First-principles data

Q: What does r2SCAN+rVV10 give for α-uranium oxytetrafluoride?
A: The ρ is 5.79 g/cm^3, the decomposition energy (negative if stable) is 35 meV/atom and the cohesive energy per atom is 5.52 eV per atom.

Q: What does r2SCAN+rVV10 give for orthorhombic BaBiO₂I [Cmcm]?
A: The ρ is 6.76 g/cm^3, the decomposition energy (negative if stable) is -82 meV/atom and the cohesive energy per atom is 4.45 eV per atom.

Q: What does DFT-PBEsol give for Zr3Cu4Si4 [Immm]?
A: The ρ is 6.62 g/cm^3 and the DOS at EF is 0.47 per eV per atom.

Q: What does r2SCAN+rVV10 give for KLaPt4 [P63mc]?
A: The ρ is 13.60 g/cm^3, the cohesive energy per atom is 5.66 eV per atom and the DOS at EF is 0.296 per eV per atom.

Q: What does DFT-r2SCAN give for orthorhombic ScIrB₄ [Cmmm]?
A: The ρ is 8.12 g/cm^3, the decomposition energy (negative if stable) is 10 meV/atom, the cohesive energy per atom is 6.62 eV per atom and the DOS at EF is 0.17 per eV per atom.

Task: estimate the DFT-r2SCAN result for GdScPd [P-62m].
Answer: ρ 7.30 g/cm^3, decomposition energy (negative if stable) 35 meV/atom, cohesive energy per atom 4.64 eV per atom and DOS at EF 0.82 per eV per atom

Task: estimate the r2SCAN+rVV10 result for rhombohedral Li₁₂Te₅I₂ [R3̄m].
Answer: ρ 3.46 g/cm^3, decomposition energy (negative if stable) 6 meV/atom and cohesive energy per atom 3.05 eV per atom

Task: estimate the r2SCAN+rVV10 result for hexagonal CsNb₃Bi₂Sb₃ [P6₃/mmc].
Answer: ρ 7.36 g/cm^3, cohesive energy per atom 4.17 eV per atom and DOS at EF 0.509 per eV per atom

Task: estimate the DFT-r2SCAN result for rhombohedral Sr₂BiGaO₆ [R3̄].
Answer: ρ 7.01 g/cm^3, decomposition energy (negative if stable) 20 meV/atom and cohesive energy per atom 4.76 eV per atom

Task: estimate the DFT-r2SCAN result for tetragonal ordered LiBa₀.₅Ca₀.₅H₃ [I4̄2m].
Answer: ρ 2.87 g/cm^3 and cohesive energy per atom 2.70 eV per atom

Task: estimate the DFT-r2SCAN result for palmierite-type Ba₃Nb₂O₈ [R3̄m].
Answer: ρ 5.32 g/cm^3, decomposition energy (negative if stable) 24 meV/atom and cohesive energy per atom 6.37 eV per atom

Q: What does r2SCAN+rVV10 give for orthorhombic Ba₂SrBr₆ [Immm]?
A: The ρ is 4.31 g/cm^3, the decomposition energy (negative if stable) is 31 meV/atom and the cohesive energy per atom is 4.18 eV per atom.

Task: estimate the r2SCAN+rVV10 result for monoclinic AgGaTeS [Cc].
Answer: ρ 5.53 g/cm^3, decomposition energy (negative if stable) 27 meV/atom and cohesive energy per atom 3.38 eV per atom

Task: estimate the r2SCAN+rVV10 result for orthorhombic aluminum oxyfluoride [Pmmn].
Answer: ρ 3.53 g/cm^3, decomposition energy (negative if stable) 73 meV/atom and cohesive energy per atom 6.03 eV per atom

Q: What does r2SCAN+rVV10 give for trigonal Li₄Sc₅Po₆Te₄ [P3̄m1]?
A: The ρ is 6.40 g/cm^3, the decomposition energy (negative if stable) is 18 meV/atom, the cohesive energy per atom is 3.93 eV per atom and the DOS at EF is 0.15 per eV per atom.

Q: What does r2SCAN+D4 give for cubic aluminum antimonide [F4̄3m]?
A: The ρ is 4.23 g/cm^3 and the decomposition energy (negative if stable) is -242 meV/atom.
Measurements on AlSb (F-43m) find a density of 4.218 g/cm³ (sphalerite).

Q: What does r2SCAN+rVV10 give for Ti₂CO₂ MXene?
A: The ρ is 4.30 g/cm^3, the decomposition energy (negative if stable) is 154 meV/atom and the cohesive energy per atom is 6.94 eV per atom.

Q: What does DFT-PBE give for CsRhPbSn3 [Fmm2]?
A: The ρ is 6.60 g/cm^3, the decomposition energy (negative if stable) is 42 meV/atom, the cohesive energy per atom is 3.42 eV per atom and the DOS at EF is 0.24 per eV per atom.

Q: What does r2SCAN+rVV10 give for cubic ordered Cd₀.₇₅Zn₀.₂₅Te [P4̄3m]?
A: The ρ is 5.55 g/cm^3 and the cohesive energy per atom is 2.36 eV per atom.

Q: What does DFT-PBE give for KAg2Si2 [I4/mmm]?
A: The ρ is 4.85 g/cm^3, the decomposition energy (negative if stable) is 105 meV/atom, the cohesive energy per atom is 2.93 eV per atom and the DOS at EF is 0.37 per eV per atom.

Task: estimate the DFT-r2SCAN result for tetragonal ScIn₂ [I4₁/amd].
Answer: ρ 6.72 g/cm^3, decomposition energy (negative if stable) 7 meV/atom, cohesive energy per atom 3.40 eV per atom and DOS at EF 0.57 per eV per atom

Task: estimate the DFT-r2SCAN result for cubic YAg [Pm3̄m].
Answer: ρ 6.86 g/cm^3, decomposition energy (negative if stable) -55 meV/atom, cohesive energy per atom 3.82 eV per atom and DOS at EF 0.56 per eV per atom

Task: estimate the DFT-PBE result for CsCl-type VTc.
Answer: ρ 8.97 g/cm^3, decomposition energy (negative if stable) -208 meV/atom, cohesive energy per atom 6.52 eV per atom and DOS at EF 0.36 per eV per atom

Q: What does DFT-PBE give for cubic SrAu [Pm3̄m]?
A: The ρ is 8.32 g/cm^3, the decomposition energy (negative if stable) is 56 meV/atom, the cohesive energy per atom is 3.06 eV per atom and the DOS at EF is 0.74 per eV per atom.